Calculated properties

Within GGA-PBEsol, zinc blende BeS (at a pressure of 4.5 GPa) is found to have a low-frequency dielectric constant of 7.1.

Within GGA-PBEsol, AgBa2TlI6 (space group #146) is found to have a low-frequency dielectric constant of 9.8.

Within GGA-PBEsol, In2Ga5AlP8 (space group #156) (remark: doubtful) is found to have a low-frequency dielectric constant of 12.5.

Within GGA-PBEsol, Ag4Zn2Si2Se3S5 (space group #1) (remark: doubtful) is found to have a low-frequency dielectric constant of 9.8.

Ca2LaNbO6 (space group #146) (at a pressure of 8 GPa) was studied in GGA-PBEsol, where its low-frequency dielectric constant equals 18.7. As measured, Ca2LaNbO6 (P21/c) at ambient pressure has a static permittivity of 20.6 (ceramic, at 9.4 GHz).

BeZn4SeTe4 (space group #44) (-1.5% equibiaxial strain in (001)) was studied in GGA-PBEsol, where its low-frequency dielectric constant equals 10.9.

Rb2Na2MgZn3P4 (space group Fmm2) was studied in r²SCAN+D4 (remark: doubtful), where its low-frequency dielectric constant equals 13.7.

Within GGA-PBEsol, GaVO4 (space group I-4) is found to have a low-frequency dielectric constant of 5.6.